At the HSE06-D3(BJ)//r2SCAN+rVV10 with a ωB97M-V cluster correction level, the reaction N-H* + AlCl3 → N-AlCl2* + HCl (first ligand exchange) on Si(100)-(2×1) with one Si–NH2 and one Si–H on every dimer (same-side NH2 ordering along the row) (calculated in a cell of 1.18 square nanometers) (remark: not checked against measurements) shows an adsorption energy before reaction (negative if bound) of -2.15 eV, a reaction energy (from the separated reactants to the separated products) of -0.89 eV, a reaction energy (from the separated reactants to the adsorbed products, before desorption) of -1.24 eV and a desorption energy of the gaseous product of 0.35 eV.

According to rev-vdW-DF2//r2SCAN+rVV10, the reaction O-Cu(acac)* + H2 → O-CuH* + Hacac (co-reactant's ligand exchange; following O-H* + Cu(acac)2 → O-Cu(acac)* + Hacac; the grafted Cu is bonded to one O of the surface) on α-cristobalite SiO2(101) with 4.9 single silanols per nm² (1.63 nm² cell) (remark: not checked against measurements) has an adsorption energy before reaction (negative if bound) of 0.03 eV, a reaction energy (from the separated reactants to the separated products) of 1.43 eV, a reaction energy (from the separated reactants to the adsorbed products, before desorption) of 0.47 eV and a desorption energy of the gaseous product of 0.96 eV.